Simulation summary

| crystal | symmetry | system | method | remark | result | measured |
|---|---|---|---|---|---|---|
| Pb3CdSSe3 | Imm2 | uniaxial strain ∥ [100]: -1% | rVV10 | doubtful | conduction-band effective mass 0.18 m₀ | - |
| LaSc6InN8 | C2/m | - | r2SCAN | - | V/N 13 A^3/atom | - |
| krypton | R-3m | - | DD-r2SCANH | - | computed energy band gap 12.2 eV | Kr (solid, Fm-3m): band gap 11.7 eV (20 K, optical absorption) |
| Sr2Ge3Se8 | C2/m | pressure: 4 GPa | PBEsol | - | V/N 24 A^3/atom | - |
| tetragonal perovskite potassium niobium oxide | - | shear strain of +5.4% between the [110] and [001] directions | r2SCAN0 | - | computed direct gap Eg,dir 5.516 eV | - |
| InGaTe2 | I4cm | - | PET-MAD-S 1.6 (machine-learned potential) | - | V/N 31 A^3/atom | - |
| AlB2-type niobium diboride | P6/mmm | ε_biax = +2.4% in the (10-10) plane | SG4 | - | V/N 9 A^3/atom | - |
| ScZr5Co6 | Immm | in the ferromagnetic phase | PBEsol | - | V/N 15 A^3/atom | - |
| UAu2Si2 | I4/mmm | - | PBEsol | - | formation energy per atom -0.2 eV per atom | - |
| K3Na2AuO2Te | P-4m2 | - | TM | - | computed direct gap Eg,dir 1.516 eV | - |
| FeRh2In | P4/mmm | - | PBEsol | - | magnetic moment per atom 1.1 μB per atom | - |
| BaAg2ZnSi | Imm2 | - | r2SCAN | - | ρ_calc 6.554 g cm⁻³; average distance from each atom to its closest neighbor 2.789 Å; lattice constant a 4.535 Å; lattice parameter b 4.642 Å; c 10.75 Å; average distance from the Si site to its 4 nearest neighbors 2.654 Å | - |